the Ba2 Ge4 Ni5 (100) surface in C2/m, No. 12 (16.2-Å-thick slab) was studied in r²SCAN (remark: doubtful: it includes the strain energy of another functional's geometry), where its surface energy σ equals 1.05 J/m2. The (001) surface of rock-salt LuBi in Fm-3m (18.4 Å film) was studied in r²SCAN, where its density of electronic states g(E) within roughly 0.2 eV on either side of the Fermi level equals 0.082 states/eV per atom.